Computed values

rev-vdW-DF2 gives the reaction N2H4* → NH2NH* + H* on Ir(111) precovered with 3.1 acac per nm² (1.61 nm² cell, acac: acetylacetonate) (remark: this method missed its lab check on clean surfaces' barriers; the layer has a lower arrangement that the search missed; the barrier may be too high, as the path starts above the reactants' lowest state; the search may have missed a lower arrangement of the layer; any barrier to entering the layer is left out) a saddle-point energy with respect to the gaseous reactant of -0.66 eV. r2SCAN predicts that Pd at an Cu site in a-Cu₅₀Zr₅₀ (average over sites) (remark: not checked against measurements; a learned potential made the glass; some hops end in hardly any well; sites were chosen for an easy hop of the host's atom) has a ΔE‡ for the hop into a neighboring Cu vacancy of 0.76 eV. ωB97M-V/SMD//B3LYP-D4 gives Ti–O bond cleavage in Ti(OH)F₂-OTi(OH)₃ (a cluster model of TiO₂) by HF together with H₃O⁺ in aqueous solution (route starting with metal binding of the new group, in 1 M pre-associated etchant with 3 extra explicit solvent waters) (remark: this method missed its lab check; includes the metal's uptake of water; the metal may hold too few waters; forms with a further bridge, which can be much lower, were left out) a relative free energy of the product complex (PC) at 25 °C, with the sum of the isolated reactants set to zero of -67.4 kJ mol⁻¹. optB88-vdW//rev-vdW-DF2 gives a TiCl₄ surface species on the silicon termination of C54-TiSi₂(111) with CH₃ preadsorbed at an areal density of 8.8 nm⁻² (slab area 1.36 × 10⁻¹⁴ cm² per cell) (remark: may include a further rebuilding of the surface; a rough estimate, and no saddle; the path's top lies elsewhere) a molecular penetration barrier of the covering layer, gas-phase reference of 0.86 eV.